Formula, Space group, Theory, Formation energy [eV per atom]
Ni2LaGe2, "I4/mmm, no. 139", r2SCAN, -0.70
Ti4Ni4Si7, I4/mmm, r2SCAN, -0.72
KNa3O2, Pn-3m, r2SCAN, -1.22
HfThN2, "R-3m, no. 166", r2SCAN, -1.80